DFT results

Compound & Symmetry & Case & measured & Method & Remark & Result \\
\hline
Fe$_{2}$Li$_{3}$O$_{5}$ & P-1 & - & - & r2SCAN+U & - & density ρ 4.14 g/cc \\
Hf2V5Ni3 & P21/m & - & - & r²SCAN & the magnetic order is undecided & magnetization M 0.00 Bohr magnetons per atom \\
Pb$_{2}$F$_{3}$ & Pm & - & - & r2SCAN+rVV10 & - & density ρ 9.02 g/cc; E$_{hull}$ (compound itself excluded from the hull) 22 meV/atom; cohesive energy per atom 4.08 eV atom⁻¹; N(E$_{F}$) 0.06 per eV per atom \\
NaScGeS4 & Pnma & - & - & a fit to the RPA's screening (on r2SCAN's bands) & - & screening parameter μ 1.22 Å⁻¹ \\
W2MoN6 & P-62m & - & - & r²SCAN & - & bulk modulus K 366 GPa \\
Mn$_{2}$NiO$_{6}$ & Pnnm & - & - & r2SCAN+U & - & calculated smallest direct gap 0.30 eV \\
BeLu$_{2}$O$_{4}$ & C2/m & - & - & r²SCAN & - & density ρ 10.16 g/cc; E$_{hull}$ (compound itself excluded from the hull) 203 meV/atom; cohesive energy per atom 6.81 eV atom⁻¹ \\
AlGaCo$_{3}$FeTiSc(10-11) & R3m & - & - & r²SCAN & - & surface energy per unit area 2.26 J/m2 \\
Bi$_{2}$TlRb$_{2}$F$_{10}$ & Pmmm & start: HSE06 & - & GW (G₀W₀@HSE06) & - & calculated energy gap 5.20 eV \\
FeNdTe$_{3}$ & Cmcm & - & - & r2SCAN+rVV10 & - & density ρ 7.27 g/cc; E$_{hull}$ (compound itself excluded from the hull) 95 meV/atom; N(E$_{F}$) 0.38 per eV per atom \\
Ti3VC4 & Cmmm & - & - & r²SCAN & - & density ρ 5.14 g/cc; E$_{hull}$ (compound itself excluded from the hull) 14 meV/atom; cohesive energy per atom 7.02 eV atom⁻¹; N(E$_{F}$) 0.29 per eV per atom \\
Fe$_{2}$Sr$_{2}$O$_{5}$ & Ima2 & - & formation enthalpy = -509.6 kcal/mol (298 K) & r2SCAN+U & - & E$_{form}$ -2.42 eV atom⁻¹ \\